Computed values

Pca2₁ Hf0.5Zr0.5O2 with 3.12% Be on cation sites, compensated by vacancies on 1.56% of O sites, (111) film at -2% biaxial strain, one quasi-random Zr16Hf15BeO63 cell, single domain, axis 1 the long one and 3 along the polarization as counted from fluorite / DFT (r2SCAN) (remark: not checked against measurements) / piezoelectric strain coefficient d33,f of a clamped thin film, normal to the film plane: -3.83 pm/V
5-layer stack of WS2 in AbA CaC BcB CbC BcB stacking, sites lettered from the bottom, anions in capitals / HSE06 on r2SCAN+rVV10 geometries (remark: not checked against measurements) / ⟨φ⟩_2 − ⟨φ⟩_1 (layer averages of the electrostatic potential at the atoms, numbered from the lowest layer): 55.0 mV / ⟨φ⟩_3 − ⟨φ⟩_2 (layer averages of the electrostatic potential at the atoms, numbered from the lowest layer): 49.5 mV / ⟨φ⟩_4 − ⟨φ⟩_3 (layer averages of the electrostatic potential at the atoms, numbered from the lowest layer): -0.4 mV / ⟨φ⟩_5 − ⟨φ⟩_4 (layer averages of the electrostatic potential at the atoms, numbered from the lowest layer): -6.2 mV
hydroxylated α-Al2O3(0001), with 15.3 bridging OH per nm², Mo atom (in C10H24MoN3; bonded to 3 N, and to O of the surface) of the adsorbed product of the step O-H* + Mo(NtBu)2(NMe2)2 → O-Mo(NtBu)2(NMe2)* + HNMe2, coverage 0.73 per nm² / PBEsol ΔSCF on r2SCAN+rVV10 geometries (remark: its lab check passed, but had no case like this; its calibration, in a metal, may not carry over; the product may have lower forms; less sure for a transition metal in a compound) / Mo 3d5/2 binding energy (referenced to the vacuum level of the adsorbate-free surface, calibrated to one measured line): 234.65 eV
Cl on the Al sublattice at the Σ5 (210)[001] symmetric tilt GB of Cu3Au-type Al3Sc, most stable site, one solute atom per 1.12 nm² / DFT (r2SCAN) / nearest Al neighbour distance from the Cl solute: 2.28 angstrom / nearest Sc neighbour distance from the Cl solute: 2.74 angstrom / V_Vor(Cl solute): 19.2 Å3
platinum (No. 225), C_i defect, most stable site, C next to 4 Pt / DFT (r2SCAN) (remark: run without spin, though r2SCAN would give the crystal moments) / C vibrational energy ħω (lowest of three modes, frozen host lattice): 85 meV / C LVM energy (middle of 3 modes, fixed host): 85 meV / vibrational quantum hν of C in a rigid host (stiffest of three modes): 85 meV
an isolated pair of neutral Fe and Pt atoms, lowest electronic state found, relative to the separate atoms / scalar-relativistic Hartree-Fock (remark: not checked against measurements; lacks spin-orbit coupling, which matters here) / E_int at R = 1.6 Å: 10.99 eV / E_int at R = 1.8 Å: 4.111 eV / E_int at R = 2 Å: 1.164 eV
aluminum-substituted HfO2 in the polar oIII phase (Pca2_1, 12.5 cat.% dopant aggregated on neighboring cation sites, compensated by V_O on 3.12% of the O sublattice), stress-free, Hf28Al4O62 cell, uniform polarization reversal through the tetragonal structure / DFT-PBEsol (remark: the same calculation in r2SCAN+rVV10 missed its lab check; the tetragonal structure is distorted; real films switch at far lower fields) / intrinsic E_c from the steepest slope of the path (forward): 33.6 MV/cm / theoretical intrinsic coercivity from the steepest slope of the polarization-reversal path, backward: 23.4 MV/cm
monoclinic hafnium oxide, As_Hf defect, charge -2, spin 1/2, about C1 symmetry, nucleus: O with 3 Hf at 2.05 to 2.15 Å, 2.95 Å from the atom with the most spin / PBEsol on HSE06 geometries (remark: this charge is never the stable one) / isotropic hyperfine parameter a for ¹⁷O: -11.3 MHz / anisotropic ¹⁷O hyperfine coupling constant b (A∥ = a + 2b): -1.62 MHz / ¹⁷O nuclear quadrupole coupling e²Qq/h: 0.76 MHz / net spin within the atom's Voronoi cell: 0.020 electrons